| crystal | symmetry | case | functional | calculated E_g (direct) [eV] |
|---|---|---|---|---|
| Ba2InO3Br | P4/nmm | +1% biaxial strain in the (001) plane | HSE06 | 3.708 |